Calculated properties

* amorphous InGaZnO4 with a low mass density of 4.75 g cm⁻³, O atom (bonded to 2 In and 2 Zn; 2.51 Å from the defect) at an O vacancy holding two H (charge +2; as one H on metal and a hydroxyl; the missing O was bonded to 1 In and 3 Zn; nearest metals Zn at 1.9 Å, In at 1.9 Å, Zn at 2.0 Å, Zn at 3.1 Å and Zn at 3.2 Å): DFT-r2SCAN (remark: such values missed their lab check; a learned potential made the glass) NQCC C_Q for ¹⁷O -2.20 MHz, η_Q 0.38